Computed values

[HSE06 hybrid DFT] interstitial copper close to the interface of SiO2 with the (001) face of silicon (model 2), 2.7 Å into the Si from interface 1, bonded to 1 O + 6 Si at charge +1, bonded to 1 O + 1 Si at charge -1 (remark: one site in one model; a metastable level): (+1/0) charge transition level above the Si VBM = 1.11 eV, separation of the Si conduction-band bottom from the +1/0 charge-state transition level, E_CBM − ε = 0.02 eV, +1/0 CTL referenced to the VBM of amorphous SiO2 = 4.87 eV, energy from the +1/0 transition level up to the amorphous SiO2 CBM = 2.61 eV
[HSE06 hybrid DFT] H interstitial near the interfaces of a HfO2/SiO2/Si(001) gate stack, a-HfO2, 2.0 Å from interface 3 = 2nd SiO2/HfO2 interface, bonds to 1 O (charge +1) or 2 Hf (charge -1) (remark: one site in one model; its depth differs with its charge; this method missed its lab check): (+1/-1) charge transition level above the Si VBM = 0.42 eV, separation of the Si conduction-band bottom from the +1/-1 charge-state transition level, E_CBM − ε = 0.71 eV, +1/-1 CTL referenced to the VBM of amorphous HfO2 = 3.64 eV, energy from the +1/-1 transition level up to the amorphous HfO2 CBM = 1.91 eV, +1/-1 CTL referenced to the VBM of amorphous SiO2 = 4.28 eV, energy from the +1/-1 transition level up to the amorphous SiO2 CBM = 3.20 eV
[HISS] Si vacancy with added 2 H near the interface of Si3N4 on Si(001), 1.2 Å on the silicon side of interface no. 1 (remark: one site in one model; one charge is only metastable; includes a wider rearrangement of the stack; the same calculation in HSE06 missed its lab check): (+2/+1) charge transition level above the Si VBM = -0.49 eV, (+2/0) charge transition level above the Si VBM = -0.64 eV, (+1/0) charge transition level above the Si VBM = -0.80 eV, (0/-1) charge transition level above the Si VBM = 2.19 eV, (0/-2) charge transition level above the Si VBM = 2.02 eV